Simulation summary

[DFT-r2SCAN] alpha-magnesium bismuthide, (10-11) slab: surface energy = 0.4 J/m²
[DFT-r2SCAN] Ca2Pd4As3 [I-4m2], (107) surface: surface energy = 0.9 J/m²
[DFT-PBEsol] Ti2Ni3Si [P6_3/mmc], (11-20) slab, spin-restricted: surface energy = 2.5 J/m²
[DFT-r2SCAN] Sc2CdO [R-3m], (11-20) slab: surface energy = 1.2 J/m²
[DFT-r2SCAN] La8InAl7O24 [Pm-3m], (210) surface (remark: may be polar): surface energy = 1.7 J/m²
[DFT-r2SCAN] TiZn2Ge [P4/mmm], (221) slab: surface energy = 1.2 J/m²
[r²SCAN+rVV10] Au3Al(NO2)4(NO3)16 [P-1], (101) slab: surface energy = 0.2 J/m²
[DFT-r2SCAN] Ti2CuSi2 [P4/mbm], (301) slab: surface energy = 1.9 J/m²
[DFT-r2SCAN] ordered SrZr0.75Ti0.25O3 [P-1], (001) slab: surface energy = 1.2 J/m²
[DFT-r2SCAN] NaTl-type LiZn, (331) slab: surface energy = 0.9 J/m²
[DFT-r2SCAN] Cu9Al27As18TeSe17 [Pmm2], (010) surface (remark: may be polar): surface energy = 0.7 J/m²
[DFT-r2SCAN] PbZrO4 [P2/c], (110) slab: surface energy = 1.2 J/m²